First-principles data

- C (Fd-3m), oxygen–magnesium complex (O(C)–Mg(C)), charge 0, spin 1, about Cs symmetry, nucleus: C with 4 C at 1.53 to 1.55 Å, 6.13 Å from the atom with the most spin, mean of 2 alike: hybrid DFT (HSE06) (remark: the ground state is unsure) ¹³C isotropic hyperfine parameter a_iso 12.4 MHz, ¹³C anisotropic hyperfine parameter b (A∥ = a + 2b) 2.41 MHz, atomic spin population (Voronoi partitioning) 0.035 electrons, site-projected net spin of s character (PAW sphere) 0.004 electrons, p-orbital spin population in the atom's PAW sphere 0.023 electrons